Computed values

At the r²SCAN level, neutral interstitial O in Sr2Pd6BSi (C2/m) (calculated in a cell of 30 atoms) shows a density of electronic states g(E) within roughly 0.4 eV on either side of the Fermi level of 0.352 states/eV per atom.
At the BLYP level, substitutional Hg on the Zn site in YRuZn2 (I4/mmm) (1 in every 16 substituted) shows a density of electronic states g(E) within roughly 0.4 eV on either side of the Fermi level of 0.378 states/eV per atom.
At the GGA-PBEsol level, neutral interstitial H in FeIr2 (P21/m) (calculated in a cell of 24 atoms) shows a density of electronic states g(E) within roughly 0.4 eV on either side of the Fermi level of 1.040 states/eV per atom, a spin polarization ratio near the Fermi energy of 0.47 %, a net magnetic moment of the simulation cell (spin only) of 0.126 μ_B and a largest atomic spin magnetic moment of 2.234 μ_B.
At the r²SCAN level, Ca3Mg4Sc (P4/mmm) shows a density of electronic states g(E) within roughly 0.4 eV on either side of the Fermi level of 0.825 states/eV per atom.